DFT results

GaAl₂As₃ in I4̄m2, tetragonal / GFN1-xTB (tight binding) / polycrystalline shear modulus in the Voigt-Reuss-Hill approximation: 28.46 GPa / Hill Young's modulus EH: 74.21 GPa
InAl3N4 in P3m1 / DFT-PBE / enthalpy of formation: -0.91 eV per atom